First-principles data

Nb₄TlS₂ [I4/mmm]
functional: r²SCAN
crystallographic density Dx: 7.72 g/cm^3
E_coh: 5.44 eV per atom
DOS at the Fermi level: 0.821 per eV per atom

ordered Hg₀.₅Cd₀.₅Te₀.₅S₀.₅ [R3m]
functional: r2SCAN+rVV10
equilibrium crystal shape (ECS) elongation: 1.11
degree of flatness of the equilibrium particle shape: 1
largest {hkl} Wulff area fraction: 54 %
weighted surface energy of the Wulff shape: 0.29 J m-2
energy of formation of a 5 nm nanocrystal: -0.316 eV per atom
equilibrium crystal shape (ECS) sphericity Ψ: 0.90

Cu₃Sc₂AlO₆ [R3̄c]
functional: r²SCAN
average volume per atom: 11.7 Å³/atom

NiCo₃As₄Te₄ [R3]
functional: r²SCAN
calculated VBM–CBM gap: 0.00 eV